Formula & Symmetry & Method & Computed band gap [eV] \\
\hline
Ti₂N₂O & Fmmm & HSE06 & 1.8 \\